Calculated properties

Crystal  Symmetry  Case  Functional  Total magnetic moment per atom [μ_B/atom]
Fe5Sn  P-3m1, #164  -  DFT-PBEsol  1.9
Ba2LaO6Ru  R-3, #148  uniaxially strained by +1% along [0001]  mBJ  0.3
Ag5V  P2/m, #10  at p = 6 GPa  SOGGA  0.0
BaLaMn2S5  P4/mmm, #123  +1.5% (001) biaxial strain  vdW-DF-cx  1.0